First-principles data

We ran harmonic transition-state theory on optB88-vdW//rev-vdW-DF2 on the reaction Sc(Me-amd)2* + H* → Sc(Me-amd)* + HMe-amd* on Al/Sc-terminated Al3Sc(111) (HMe-amd: N,N'-dimethylacetamidine, Me-amd: N,N'-dimethylacetamidinate) (remark: the same calculation in rev-vdW-DF2 missed its lab check on barriers) and found that its log10 of the forward reaction rate per site in s⁻¹ at unit coverages and 200 °C is -10.9, its log10 of the forward reaction rate per site in s⁻¹ at unit coverages and 300 °C is -6.8, its log10 of the forward reaction rate per site in s⁻¹ at unit coverages and 400 °C is -3.9 and its 300 °C reverse rate constant per site at unit coverages, log10(k/s⁻¹) is 6.5.